Q: What does r²SCAN+rVV10 give for a free-standing (101) slab of tetragonal (P42/nmc) HfO₂ with 2 cation layers (indexed on a 3.6 × 3.6 × 5.2 Å cell, with 4 × (O replaced by 2 F) on each face per 45 Å² cell) (remark: not checked against measurements; the film left that phase as it relaxed, and what it became depends on the search)?
A: The film-interior average bond length of fluorine bound to 3 cations is 2.26 Å and the average Bader charge of F coordinated by 3 cations in the film interior is -0.79 e.